Computed values

1. CoRh3Ir2P3 in Pmmm, (100) surface: DFT (r2SCAN) DFT-r2SCAN adsorption energy of atomic nitrogen -0.71 eV, DFT-r2SCAN adsorption energy of atomic oxygen -0.29 eV, difference in adsorption energies (N minus O) at the r²SCAN level -0.42 eV